According to HSE06, Ca₃NAs (P6₃/mmc) has a lowest ω_opt(Γ) (< 0 if imaginary) of 21.00 cm⁻¹.
At the r2SCAN level, Hf₂Ti₂O (hafnium titanium oxide) (P3̄m1) (constrained to the Hf₂Zr₂O lattice) shows a lowest ω_opt(Γ) (< 0 if imaginary) of 57.26 cm⁻¹.
At the r2SCAN level, TiCoNiAl intermetallic (F4̄3m) shows a lowest ω_opt(Γ) (< 0 if imaginary) of 213.8 cm⁻¹.
According to PBEsol, SrAl₄S₇ (strontium aluminum sulfide) (C2/c) ([010] axis strained uniaxially by +2%) has a lowest ω_opt(Γ) (< 0 if imaginary) of 20.05 cm⁻¹, an average high-frequency dielectric constant of 4.616 and a static refractive index n(0) averaged over directions of 2.149.
At the PET-OMat-S (machine-learned potential) level, Hg₃Se₂Te (P3m1) shows a lowest ω_opt(Γ) (< 0 if imaginary) of 19.15 cm⁻¹.
At the r2SCAN+rVV10 level, Pt2Te2ClF3 (P1) shows a lowest ω_opt(Γ) (< 0 if imaginary) of 62.66 cm⁻¹.
At the PBEsol level, MnZrF6 (Fm-3m) (on the lattice of MnTiF6) shows a lowest ω_opt(Γ) (< 0 if imaginary) of -127.1 cm⁻¹.
At the PET-OMAD-S (machine-learned potential) level, LaAuSi₂ (lanthanum gold silicide) (R3̄m) (remark: doubtful: it relaxed to a cell whose proportions differ from the given one's by over 8%) shows a lowest ω_opt(Γ) (< 0 if imaginary) of 84.43 cm⁻¹.